crystal; system; functional; remark; result
gaseous InEt3; name: triethylindium; ωB97M-V//ωB97X-D3(BJ); -; "C 2p weight in the hole orbital created by vertical ionization 70 %; In 5p weight in the hole orbital created by vertical ionization 12 %; H 1s weight in the hole orbital created by vertical ionization 11 %; root-mean-square orbital radius r_rms of the electron removed by vertical ionization 2.2 angstrom"
gaseous triazole; name: 1,2,4-triazole; ωB97M-V//ωB97X-D3(BJ); -; "C 2p weight in the hole orbital created by vertical ionization 52 %; N 2p weight in the hole orbital created by vertical ionization 47 %; root-mean-square orbital radius r_rms of the electron removed by vertical ionization 1.5 angstrom"
gaseous ZnCpEt; name: (cyclopentadienyl)(ethyl)zinc; ωB97M-V//ωB97X-D3(BJ); -; "C 2p weight in the hole orbital created by vertical ionization 95 %; root-mean-square orbital radius r_rms of the electron removed by vertical ionization 1.7 angstrom"
gaseous PhOMe; name: anisole; ωB97M-V//ωB97X-D3(BJ); -; "C 2p weight in the hole orbital created by vertical ionization 75 %; O 2p weight in the hole orbital created by vertical ionization 21 %; root-mean-square orbital radius r_rms of the electron removed by vertical ionization 2.0 angstrom"
gaseous InMe3(PMe3); name: trimethyl(trimethylphosphine)indium; ωB97M-V//ωB97X-D3(BJ); -; "C 2p weight in the hole orbital created by vertical ionization 76 %; In 5p weight in the hole orbital created by vertical ionization 11 %; H 1s weight in the hole orbital created by vertical ionization 5 %; C 2s weight in the hole orbital created by vertical ionization 5 %; root-mean-square orbital radius r_rms of the electron removed by vertical ionization 2.1 angstrom"
gaseous TiCl3(acac); name: (acetylacetonato)trichlorotitanium; ωB97M-V//ωB97X-D3(BJ); -; "C 2p weight in the hole orbital created by vertical ionization 58 %; O 2p weight in the hole orbital created by vertical ionization 29 %; Cl 3p weight in the hole orbital created by vertical ionization 6 %; root-mean-square orbital radius r_rms of the electron removed by vertical ionization 1.9 angstrom"
gaseous InMe2(nPr); name: dimethyl(propyl)indium; ωB97M-V//ωB97X-D3(BJ); -; "C 2p weight in the hole orbital created by vertical ionization 71 %; In 5p weight in the hole orbital created by vertical ionization 11 %; H 1s weight in the hole orbital created by vertical ionization 10 %; root-mean-square orbital radius r_rms of the electron removed by vertical ionization 2.1 angstrom"
gaseous C2H3F; name: fluoroethylene; ωB97M-V//ωB97X-D3(BJ); -; "C 2p weight in the hole orbital created by vertical ionization 81 %; F 2p weight in the hole orbital created by vertical ionization 15 %; hole-orbital weight outside the occupied free-atom shells (vertical ionization) 5 %; root-mean-square orbital radius r_rms of the electron removed by vertical ionization 1.3 angstrom"
gaseous AlMe2Br; name: bromodimethylaluminium; ωB97M-V//ωB97X-D3(BJ); -; "C 2p weight in the hole orbital created by vertical ionization 49 %; Br 4p weight in the hole orbital created by vertical ionization 41 %; root-mean-square orbital radius r_rms of the electron removed by vertical ionization 2.2 angstrom"
gaseous Co(allyl); name: (allyl)cobalt; ωB97M-V//ωB97X-D3(BJ); spin-contaminated; "C 2p weight in the hole orbital created by vertical ionization 76 %; Co 3d weight in the hole orbital created by vertical ionization 16 %; hole-orbital weight outside the occupied free-atom shells (vertical ionization) 6 %; root-mean-square orbital radius r_rms of the electron removed by vertical ionization 1.8 angstrom"
gaseous GaMe2(iPr); name: isopropyldimethylgallium; ωB97M-V//ωB97X-D3(BJ); -; "C 2p weight in the hole orbital created by vertical ionization 67 %; H 1s weight in the hole orbital created by vertical ionization 15 %; Ga 4p weight in the hole orbital created by vertical ionization 11 %; root-mean-square orbital radius r_rms of the electron removed by vertical ionization 2.0 angstrom"
gaseous In(EtCp)Me2; name: (ethylcyclopentadienyl)dimethylindium; ωB97M-V//ωB97X-D3(BJ); -; "C 2p weight in the hole orbital created by vertical ionization 90 %; In 5p weight in the hole orbital created by vertical ionization 4 %; root-mean-square orbital radius r_rms of the electron removed by vertical ionization 1.9 angstrom"